crystal, space group, theory, remark, ΔEf [eV/atom]
ZrMoWTiO8, Pm, GGA-PBEsol, -, -2.54
TiSi₃O₈, No. 81, GGA-PBE, -, -2.82
KAlTi₂O₆, No. 38, LDA, -, -3.08
TaNSe, No. 14, LDA, -, -0.93
SrVN2, P21/c, PET-OMat-S (machine-learned potential), -, -1.10
MgCdZn₂O₄, No. 6, r²SCAN, doubtful: it includes the strain energy of another functional's geometry, -1.82
SnSb₇, No. 160, MACE-MPA-0 (machine-learned potential), -, 0.01
SnGe7Si4, P3m1, LDA, doubtful: it includes the strain energy of another functional's geometry, 0.07
In5AlAs6, P3m1, PET-MAD-S 1.6 (machine-learned potential), -, -0.40
HgZnO₂, No. 156, GGA-PBEsol, -, -0.79
Pt4SiGe3, Pm, GGA-PBEsol, -, -0.56
In₂AlSb₃, No. 20, PET-OMat-S (machine-learned potential), -, -0.12
Ni2GaBi, Pmn21, MACE-MPA-0 (machine-learned potential), -, -0.13
InB₂N₂Sb, No. 8, SCAN, doubtful: it includes the strain energy of another functional's geometry, 0.08
MgNiO₂, No. 166, LDA, doubtful: it includes the strain energy of another functional's geometry, -1.93
IrPb, Pm-3m, PET-OMAD-S (machine-learned potential), -, 0.59